formula	space group	system	theory	remark	result
α-Al2O3	R-3c	interstitial C, net spin 0 μB at charge 0 and 1 μB at charge -1	DFT (r2SCAN)	a lower electronic state was found; such values missed their lab check	relaxation energy (charge 0, from the geometry of charge -1) 1.70 eV; Huang Rhys factor (charge 0, from the geometry of charge -1) 32; effective phonon energy (charge 0, along the 0/-1 configuration coordinate) 47 meV; relaxation energy (charge -1, from the geometry of charge 0) 1.68 eV; Huang Rhys factor (charge -1, from the geometry of charge 0) 32; effective phonon energy (charge -1, along the 0/-1 configuration coordinate) 46 meV
sinoite (Si<sub>2</sub>N<sub>2</sub>O)	-	point defect V<sub>N</sub>, net spin 0 μB at charge -1 and 1 μB at charge -2	HISS	such values missed their lab check	relaxation energy (charge -1, from the geometry of charge -2) 1.01 eV; Huang Rhys factor (charge -1, from the geometry of charge -2) 16; effective phonon energy (charge -1, along the -1/-2 configuration coordinate) 54 meV; relaxation energy (charge -2, from the geometry of charge -1) 0.96 eV; Huang Rhys factor (charge -2, from the geometry of charge -1) 15; effective phonon energy (charge -2, along the -1/-2 configuration coordinate) 54 meV